Simulation summary

RbBaCrH6 (#216) by r²SCAN shifted to the HSE06 gap => absorption threshold for vertical transitions at α = 10 μm⁻¹ 5.60 eV, linear absorption coefficient (direct transitions, 589 nm) 0.00 per μm, ideal solar cell efficiency η (thickness L = 0.5 μm, direct absorption) 0.0 %
C2H7BF4N4O (#14) by r²SCAN+rVV10 => occupation n_2p per O atom 4.7, barycentre of the filled part of the O 2p band referenced to the valence band edge E_v -2.27 eV, occupation n_2p per N atom 4.1, barycentre of the filled part of the N 2p band referenced to the valence band edge E_v -4.87 eV, occupation n_2p per F atom 5.6, barycentre of the filled part of the F 2p band referenced to the valence band edge E_v -3.86 eV
MgCoSn2V3(PO4)6 (#1) by r²SCAN+U => magnitude of e²qQ/h at the Co site 91.5 MHz, highest pure quadrupole resonance frequency of cobalt 19.3 MHz
Ba2MnSe2F2 (#115) by r²SCAN => pressure coefficient of the band gap dE_g/dP 4.2 meV/GPa, calculated volume deformation potential of the band gap a_V -0.21 eV, calculated slope of the minimum direct gap vs. ln(V/V_0) 0.31 eV, logarithmic derivative of the magnetic moment with respect to volume 0.19, bulk modulus 49.6 GPa
LaPtIn (#189) by r²SCAN => R(450 nm) 47 %, R(550 nm) 50 %, R(633 nm) 54 %, R(650 nm) 54 %
Na2MgS2 (#72) by r²SCAN => m_h* (∥ c) 1.1 mₑ, hole mass along the b-axis 3.9 mₑ, m_h* (∥ a) 4.1 mₑ
Sr2GaNbO6 (#225) by r²SCAN => pressure coefficient of the band gap dE_g/dP 15.0 meV/GPa, calculated volume deformation potential of the band gap a_V -2.69 eV, calculated slope of the minimum direct gap vs. ln(V/V_0) -2.69 eV, bulk modulus 180 GPa
BaSrYSbO6 (#216) by r²SCAN => modulus of rigidity 69.5 GPa, Young's modulus E 179 GPa, Poisson's ratio ν 0.29, ρ 6.02 g/cm³, bulk modulus 142 GPa, universal anisotropy index A^U 0.71